First-principles data

1. Zn4SSeTe2 (I-42m): WC theoretical minimum direct energy gap 0.856 eV
2. rhombohedral BaGeF6 (#166): hybrid DFT (HSE06) theoretical minimum direct energy gap 8.509 eV